First-principles data

Formula & Symmetry & System & Method & Remark & E$_{form}$ [eV] \\
\hline
PdZn$_2$F$_6$ & P-31m & neutral H interstitial defect, supercell size: 27 atoms, reference: pure elements & r2SCAN+SOC & doubtful: it includes the strain energy of another functional's geometry & -0.45 \\
Hf$_3$FeCo$_2$ & P-3m1 & neutral Hf-on-Co antisite defect (site 2 of 3), supercell size: 36 atoms, reference: pure elements & r2SCAN+rVV10 & doubtful: it includes the strain energy of another functional's geometry & 3.05 \\
Ca4Pd2Au & R-3m & neutral Pd vacancy, 28-atom cell, from the pure elements & SevenNet-l3i5 (machine-learned potential) & - & 1.40 \\
Zr$_3$AlO & Cmcm & neutral Al self-interstitial, supercell size: 30 atoms, reference: pure elements & DFT-r2SCAN & - & 3.52 \\
Sr$_8$AuP$_5$ & I-4 & neutral Sr vacancy (site 1 of 2), supercell size: 28 atoms, reference: pure elements & DFT-r2SCAN & - & 4.21 \\
Sr$_4$Bi$_2$Sb & I-42d & neutral Bi vacancy, supercell size: 28 atoms, reference: pure elements & r2SCAN+SOC & doubtful: it includes the strain energy of another functional's geometry & 1.17 \\
AgNiPtO$_4$ & Imma & neutral Ag vacancy, supercell size: 28 atoms, reference: pure elements & BEEF-vdW & doubtful: it includes the strain energy of another functional's geometry & 0.43 \\
In$_6$Ga$_2$Se$_7$S & P3m1 & neutral In self-interstitial, supercell size: 48 atoms, reference: pure elements & r2SCAN+rVV10 & - & 1.50 \\
ZnInNO & Pca2$_1$ & neutral O vacancy, supercell size: 32 atoms, reference: pure elements & DFT (LDA) & doubtful: it includes the strain energy of another functional's geometry & 4.70 \\
Cd3ZnSe3Te & Pmm2 & neutral Cd vacancy (site 3 of 3), 32-atom cell, from the pure elements & DFT-r2SCAN & - & 3.59 \\
Zr4AlC2Sb & P-6m2 & neutral Zr vacancy (site 2 of 2), 32-atom cell, from the pure elements & DFT-r2SCAN & - & 5.49 \\
Ni$_5$Ga$_2$Si & I4/mmm & neutral Si vacancy, supercell size: 32 atoms, reference: pure elements & DFT-PBEsol & - & 3.52 \\
Mg8In & I4/mmm & neutral N interstitial, 27-atom cell, Mg-rich & DFT-r2SCAN & - & -1.47 \\
Hg$_2$Zn$_2$OF$_6$ & Fd-3m & neutral Zn vacancy, supercell size: 44 atoms, reference: pure elements & DFT-r2SCAN & - & 7.83 \\
Nb$_{10}$Ge$_7$ & P-31m & neutral H interstitial defect, 34-atom supercell, Nb-rich conditions & PET-MAD-S 1.6 (machine-learned potential) & - & 0.09 \\
YbIn & Pm-3m & neutral Xe interstitial defect, supercell size: 32 atoms, reference: pure elements & DFT-r2SCAN & doubtful & 6.76 \\
BaPtZn & P6$_3$/mmc & neutral Ba vacancy (site 2 of 2), supercell size: 36 atoms, reference: pure elements & DFT-HSE06 & doubtful: it includes the strain energy of another functional's geometry & 2.53 \\
Sb$_4$SeTe$_5$ & - & neutral Te vacancy (site 2 of 3) in a sheet, supercell size: 20 atoms, reference: pure elements & AM05 & doubtful: it includes the strain energy of another functional's geometry & 1.26 \\
NpCo$_2$ & Fd-3m & neutral Np vacancy, 24-atom supercell, Np-rich conditions & DFT-r2SCAN & doubtful: it includes the strain energy of another functional's geometry & 0.05 \\
UNI & - & neutral N vacancy in a sheet, supercell size: 24 atoms, reference: pure elements & PET-OMat-S (machine-learned potential) & - & 3.87 \\
Pt$_2$Pd$_{13}$ & P-1 & neutral Pd vacancy (site 6 of 7), 30-atom supercell, Pd-rich conditions & DFT-HSE06 & doubtful: it includes the strain energy of another functional's geometry & 1.15 \\
Au$_4$AgCu$_2$Sn$_5$ & P3m1 & neutral Cu vacancy (next to 3 Ag, 2 Au and 3 Sn), supercell size: 36 atoms, reference: pure elements & DFT-PBEsol & - & 0.32 \\
Zr$_3$Pd$_4$Sb$_4$ & I-42m & neutral Sb self-interstitial, supercell size: 33 atoms, reference: pure elements & DFT-HSE06 & doubtful: it includes the strain energy of another functional's geometry & 2.35 \\
Cs2PbCl2At2 & I4/mmm & neutral H interstitial, 35-atom cell, from the pure elements & DFT (LDA) & doubtful: it includes the strain energy of another functional's geometry & 2.44 \\
Zr$_2$WMoS$_8$ & Pm & neutral S vacancy (site 6 of 8), supercell size: 24 atoms, reference: pure elements & rVV10 & - & 2.27 \\
LiSrP & P63/mmc & neutral P interstitial, 24-atom cell, from the pure elements & DFT-PBEsol & - & 1.37 \\
PbFCl-type NdSeF & - & neutral Cu interstitial defect, supercell size: 24 atoms, reference: pure elements & DFT-PBEsol & - & 0.61 \\
Nb$_4$AuSiC$_2$ & P-6m2 & neutral Si-on-C antisite defect, supercell size: 32 atoms, reference: pure elements & r2SCAN-L & doubtful: it includes the strain energy of another functional's geometry & 3.07 \\
Hf3ZrC4 & P4/mmm & neutral H interstitial, 32-atom cell, from the pure elements & PET-MAD-S 1.6 (machine-learned potential) & - & 0.66 \\
Sr$_2$TiCrO$_6$ & Fm-3m & neutral O vacancy, supercell size: 40 atoms, reference: pure elements & DFT-r2SCAN & doubtful: it includes the strain energy of another functional's geometry & 2.72 \\
Cd$_4$HgS$_2$Se$_3$ & P1 & neutral Se-on-S antisite defect (next to 4 Cd), supercell size: 30 atoms, reference: pure elements & DFT (LDA) & doubtful: it includes the strain energy of another functional's geometry & 0.14 \\
PtPd$_8$As$_2$ & P-1 & neutral Pd vacancy (next to 3 As, 8 Pd and 2 Pt), supercell size: 33 atoms, reference: pure elements & DFT-PBEsol & - & 1.04 \\